DFT results

DFT-PBEsol run on Mn4 Ni1 Pd3 [P4/mmm] finished: shear sound speed (polycrystalline) = 2.568 km s⁻¹, Θ_D (elastic) = 357.8 K
PET-MAD-S 1.6 (machine-learned potential) run on Ac2 Lu2 S1 Te5 [Cm], -1.6% isotropic strain within the (010) plane finished: frequency of the lowest Γ-point optical mode (negative values denote imaginary frequencies) = 39.57 cm⁻¹
DFT-r2SCAN run on epsilon-Ti2N [P42/mnm], -3% isotropic strain within the (110) plane finished: computed energy band gap = 0.0 eV
DFT-PBEsol run on As1 Cu1 V1 [P4/nmm] finished: Θ_D (elastic) = 353.1 K
WC run on Co1 Mn1 Ni1 Pt1 [Pmmm], -1.5% isotropic strain within the (001) plane finished: computed energy band gap = 0.0 eV
DFT-r2SCAN run on Li2 P1 Rb1 S1 Se3 [Cm] finished: crystallographic density D_x = 3.296 g cm⁻³, mean nearest-neighbor separation = 2.398 Å, a-axis length = 8.576 Å, length of lattice vector b = 9.758 Å, c lattice constant = 6.348 Å, lattice angle β of the conventional cell = 130.8 °
DFT (LDA) run on Au1 La1 Pd1 Zn1 [R3m] finished: E_form = -0.7 eV atom⁻¹
HSE03 run on Mg5 Pb1 Se6 [C2/m] finished: computed energy band gap = 2.1 eV
DFT-PBEsol run on AgCu2Sn2 [P-6m2] (remark: without LO-TO splitting) finished: ω_max(Γ) = 208 cm⁻¹
DFT-HSE06 run on Mn1 Ni2 Sc1 [P4/mmm] finished: mean density of states in a window of roughly ±0.4 eV centred on E_F = 0.291 states/eV per atom, DOS spin polarization near E_F = 13.54 %, highest Gamma-point phonon wavenumber of the calculated cell = 288.3 cm⁻¹, maximum spin magnetic moment on a single atom = 4.200 μB
DFT-PBEsol run on WVSiGe3 [Cm] finished: bulk elastic modulus = 178 GPa
rigid-ion Morse (force field) run on ZnZrO3 [R-3] finished: mean atomic volume = 12 Å³ per atom